First-principles data

compound  case  functional  remark  mixing energy relative to isostructural Ga2TeS and Ga2SeS sheets [meV per atom]
Ga6TeSe2S3  two-dimensional structure  r2SCAN  doubtful: the cell and its end members may not have kept one structure  -3.251